r2SCAN run on L12 lanthanum tristannide (#221), (1 1 0) surface plane, terminated by 2 Sn, with LaSn beneath finished: vacuum work function = 4.19 eV
r²SCAN+rVV10 run on Cu2CdIn2Se5 (Cm), (100) surface, ending in CuSe over Se finished: vacuum work function = 5.52 eV
r2SCAN run on rhombohedral Al3 Co1 Ta2 (#166), (0001) surface plane, terminated by 3 Al, with Ta beneath finished: vacuum work function = 4.61 eV
r2SCAN run on monoclinic Au4 Hf1 Zn1 (#12), (1 0 0) surface plane, Au-terminated, with Au and HfZn beneath finished: vacuum work function = 4.96 eV
r2SCAN run on orthorhombic Hf1 N3 Zr5 (#65), (1 3 0) surface plane, terminated by 3 Zr, with 3 N beneath finished: vacuum work function = 3.39 eV
r2SCAN run on orthorhombic Ca1 Cu2 O4 (#53), (0 1 0) surface plane, terminated by a half-occupied layer of O, with Cu beneath finished: vacuum work function = 6.73 eV
r2SCAN run on rhombohedral Cu2 Si1 Sr1 (#166), (10-11) surface plane, terminated by a half-occupied layer of Si, with Cu beneath finished: vacuum work function = 4.09 eV
r2SCAN run on tetragonal As2 Cu1 Tm1 (#129), (1 0 0) surface plane, As2 Cu1 Tm1-terminated, with As2 Cu1 Tm1 beneath finished: vacuum work function = 4.11 eV
r2SCAN run on tetragonal Al2 Mg1 Pd3 (#123), (1 0 0) surface plane, terminated by a half-occupied layer of MgAl2, with 3 Pd beneath finished: vacuum work function = 3.60 eV
r2SCAN run on hexagonal TiS (titanium monosulphide) (#187), (10-11) surface plane, Ti-terminated, with S beneath finished: vacuum work function = 2.88 eV
r2SCAN run on tetragonal Cu4 Sc1 Ti2 (#139), (1 0 1) surface plane, terminated by a half-occupied layer of Sc, with Cu beneath finished: vacuum work function = 3.60 eV
r2SCAN run on CaP4 (P21/c), (001) surface, ending in half a plane of P over P and P finished: vacuum work function = 5.26 eV
r2SCAN run on orthorhombic Ga1 Ti4 Zn3 (#47), (1 0 0) surface plane, terminated by 4 Ti, with Zn3Ga beneath finished: vacuum work function = 4.00 eV
r2SCAN run on trigonal C1 Ga6 Ta10 (#162), (0001) surface plane, Ta3Ga3-terminated, with Ta2C beneath finished: vacuum work function = 4.49 eV
r2SCAN run on tetragonal Au2 Sn2 Sr1 (#129), (0 0 1) surface plane, terminated by a half-occupied layer of Au, with 2 Sn beneath finished: vacuum work function = 4.71 eV
r2SCAN run on fluorite europous fluoride, (1 1 1) surface plane, F-terminated, with Eu beneath finished: vacuum work function = 1.62 eV
r2SCAN run on Sc4Bi2O (I4/mmm), (101) surface, ending in Sc over ScO finished: vacuum work function = 3.29 eV
r2SCAN run on orthorhombic Al5 Fe6 Nb1 (#71), (1 0 0) surface plane, Al5 Fe6 Nb1-terminated, with Al5 Fe6 Nb1 beneath finished: vacuum work function = 4.69 eV
r2SCAN run on hexagonal Ca1 Cu5 (#191), (10-11) surface plane, Cu-terminated, with Cu and Cu beneath finished: vacuum work function = 4.24 eV
r2SCAN run on MgCu2-type GdAl2, (1 0 0) surface plane, terminated by a half-occupied layer of Al, with Gd beneath finished: vacuum work function = 3.45 eV
r2SCAN run on tetragonal Gd1 O1 Sn1 (#129), (0 0 1) surface plane, Gd-terminated, with 2 O beneath finished: vacuum work function = 3.59 eV
r2SCAN run on hexagonal Ga4 Li1 Y1 (#187), (0001) surface plane, Li-terminated, with Ga beneath finished: vacuum work function = 2.84 eV
r2SCAN run on rhombohedral In3 Rh3 Zn1 (#166), (10-11) surface plane, RhIn2-terminated, with Rh2ZnIn beneath finished: vacuum work function = 4.54 eV
r2SCAN run on cubic Dy4 Mg1 Rh1 (#216), (1 0 0) surface plane, Dy-terminated, with 2 Mg beneath finished: vacuum work function = 3.42 eV